crystal	case	theory	remark	infrared intensity (per cell, field normal to the surface) [km/mol]
α-cristobalite SiO2(101) with 4.9 single silanols per nm²	band of the bend of OH bonded to Si (the lower in wavenumber of 2 such; 3 modes per cell) at the reacting site after the step O-H* + SiPh(OMe)3 → O-SiPh(OMe)2* + MeOH, 1.6 nm² cell	r2SCAN+rVV10	not checked against measurements; the product may have lower forms	110
β-Si3N4(0001) with 6.0 NH2 and 6.0 NH per nm²	band of the rock of CH3 bonded to Si (mixed with the antisymmetric Si-C stretch of CH3 bonded to Si; the 3rd highest in wavenumber of 3 such; one mode per cell) at the reacting site after the step N-H* + SiMe2(NMe2)2 → N-SiMe2(NMe2)* + HNMe2, 1.5 nm² cell	rev-vdW-DF2	not checked against measurements; the product may have lower forms	0.0